Computed values

r2SCAN+SOC predicts that Pt3Pd in No. 139 has a DOS within ~0.2 eV of E_F of 1.613 states/eV per atom.
DFT-PBEsol predicts that Heusler Co2MnGa in Fm-3m (+4.5% uniaxial strain along [111], other dimensions held) has a DOS within ~0.2 eV of E_F of 0.620 states/eV per atom, an average Fermi velocity of 1.868 10⁵ m/s, a DOS spin polarization near E_F of 66.80 %, a largest local spin magnetic moment μ_spin of 2.720 μ_B, an E(ε) − E(0) of 26.69 meV atom⁻¹ and a uniaxial stress σ (positive in tension) of 15.74 GPa. Experimentally, unstrained Co2MnGa (L21, Fm-3m) has an ordered moment of 3 μB (for Mn).